First-principles data

1. Fe3 Ni1 Zr2 [R3̄m, #166]: r2SCAN volume 14.5 Å³/atom
2. Rb2Zn3Ga3As6 [R32]: PBEsol volume 24.4 Å³/atom